| Compound | Symmetry | System | Functional | Remark | Result |
|---|---|---|---|---|---|
| RhAl | Pm-3m, No. 221 | Ti dissolved, Δμ_i ≤ 0 and vacancy E_f ≥ 0 as the only bounds on the rich limits, no limits from other compounds | RPBE on r²SCAN geometries | the same calculation in r2SCAN missed its lab check | equilibrium activation energy for diffusion by the Al vacancy mechanism, relative to its most stable site (Rh-rich limit) 2.47 eV; equilibrium activation energy Q for diffusion via Al vacancies in the Al-rich limit, measured from its lowest-energy site 4.05 eV |
| ScAl | Pm-3m, No. 221 | Fe dissolved, Δμ_i ≤ 0 and vacancy E_f ≥ 0 as the only bounds on the rich limits, no limits from other compounds | RPBE on r²SCAN geometries | the same calculation in r2SCAN missed its lab check; this route is in doubt | equilibrium activation energy for diffusion by the Al vacancy mechanism, relative to its most stable site (Sc-rich limit) 2.82 eV; equilibrium activation energy Q for diffusion via Al vacancies in the Al-rich limit, measured from its lowest-energy site 3.78 eV |
| CuAl2 | I4/mcm | dissolved Nb, rich limits set by the pure elements or spontaneous vacancies, ignoring other compounds | r2SCAN | this method missed its lab check | equilibrium activation energy for diffusion by the Al vacancy mechanism, relative to its most stable site (Cu-rich limit) 1.89 eV; equilibrium activation energy Q for diffusion via Al vacancies in the Al-rich limit, measured from its lowest-energy site 2.13 eV |
| NbAl3 | I4/mmm, No. 139 | La dissolved, Δμ_i ≤ 0 and vacancy E_f ≥ 0 as the only bounds on the rich limits, no limits from other compounds | r2SCAN | this method missed its lab check | equilibrium activation energy for diffusion by the Al vacancy mechanism, relative to its most stable site (Nb-rich limit) 3.05 eV; equilibrium activation energy Q for diffusion via Al vacancies in the Al-rich limit, measured from its lowest-energy site 5.80 eV |